Calculated properties

crystal, space group, case, theory, remark, result
Hg3Ca3Sb4, No. 36, -, Boltzmann equation in r2SCAN, "without scattering by electrons; metallic, and in good metals electrons carry most of the heat; the lattice part leaves out scattering by electrons, so may be too high", "lattice thermal conductivity anisotropy ratio κ_max/κ_min at 300 K (BTE, r2SCAN) 1.58; κ_lat along the lowest-conductivity axis (T = 300 K, BTE, r²SCAN) 0.25 W m⁻¹ K⁻¹; κ_l,avg (300 K, phonon BTE, r2SCAN) 0.31 W m⁻¹ K⁻¹"
Nb4HfO8, No. 194, -, HSE, -, optical permittivity ε_opt 8.89; lowest zone-center optical phonon frequency 87 1/cm; highest zone-centre phonon wavenumber with the longitudinal-optical (LO) correction 732 1/cm
Ga6Ca5O14, No. 36, -, HSE, -, computed minimum vertical gap between the valence and conduction bands 4.91 eV; computed E_g^SOC 4.91 eV
YMnCo4, P63mc, -, r²SCAN, -, maximum atomic magnetic moment μ_max 3.95 μB; net magnetization 1.43 T; magnitude of the spin polarisation of the Fermi-level density of states 70 %; FM stabilisation energy against the most favourable competing order 112 meV per magnetic atom
MgLiBN2, No. 119, -, rev-vdW-DF2, -, V/N 13 Å^3/atom
ScAl2V8B11O33, No. 155, -, r²SCAN, -, shear modulus 93 GPa; Young's modulus E 243 GPa
HgBiBa2O6, No. 87, -, r²SCAN, -, V/N 16 Å^3/atom
SnAs2, No. 55, "temperature: 300, bands: hse06, carriers: electrons, doping: 19", "AMSET without the carriers' screening of phonons (r2SCAN's bands fitted to HSE06's, with spin-orbit coupling)", -, thermoelectric power from AMSET for 10¹⁹ electrons/cm³ at 300 K -164 μV/K